Compound	Symmetry	System	Method	N(E) within ~0.4 eV of E_F [states/eV per atom]
Pt8CuAg	P4/m	-	v2-sregTM	1.099
HfPtPd2	P4/mmm	Cu incorporated on the Pd sublattice (Cu_{Pd}), 12.5% Cu	hybrid DFT (HSE06)	0.479